1. Ge4N4SO (Cm): HSE06 lattice constant a 5.752 Å, b-axis lattice constant 9.910 Å, cell length c 5.106 Å, mass density 4.502 g/cm³, mean nearest-neighbour (NN) spacing 1.839 Å, interaxial angle β in the conventional cell 90.69 deg
2. Ru2ZrSi2 (I4/mmm): r2SCAN lattice constant a 4.078 Å, cell length c 9.330 Å, mass density 7.481 g/cm³, mean nearest-neighbour (NN) spacing 2.492 Å, average distance d_avg from Si to the 5 nearest atoms 2.346 Å
3. dreyerite (BVO): HSE06 lattice constant a 7.311 Å, cell length c 6.419 Å, mass density 6.270 g/cm³, mean nearest-neighbour (NN) spacing 1.820 Å, average distance d_avg from V to the 4 nearest atoms 1.705 Å [observed: a = 7.3, c = 6.457 Å (zircon), density 6.25 g/cm³ (dreyerite, X-ray)]
4. Pb2Bi2S5, sheet, two layers, parallel, S over Bi: r2SCAN+rVV10 lattice constant a 4.085 Å, mean nearest-neighbour (NN) spacing 2.851 Å, z_max − z_min of the atomic positions 29.99 Å, center-to-center interlayer distance 16.45 Å
5. Zn4SSeTe2 (I-4): HSE06 lattice constant a 5.852 Å, cell length c 11.67 Å, mass density 5.216 g/cm³, mean nearest-neighbour (NN) spacing 2.458 Å, average distance d_avg from Zn to the 4 nearest atoms 2.537 Å
6. PtIn2 (Fm-3m): r2SCAN lattice constant a 6.406 Å, mass density 10.73 g/cm³, mean nearest-neighbour (NN) spacing 2.774 Å, average distance d_avg from In to the 4 nearest atoms 2.774 Å [observed: a = 6.36 Å (CaF2 type), density 10.94 g/cm³ (damiaoite)]
7. ordered Mg0.75Zn0.25Se0.5Te0.5 (Pmm2): HSE06 lattice constant a 4.325 Å, b-axis lattice constant 8.724 Å, cell length c 6.128 Å, mass density 3.960 g/cm³, mean nearest-neighbour (NN) spacing 2.597 Å, average distance d_avg from Se to the 4 nearest atoms 2.587 Å
8. SnZr3 (P63/mmc): r2SCAN lattice constant a 6.314 Å, cell length c 5.174 Å, mass density 7.296 g/cm³, mean nearest-neighbour (NN) spacing 3.138 Å, average distance d_avg from Sn to the 12 nearest atoms 3.157 Å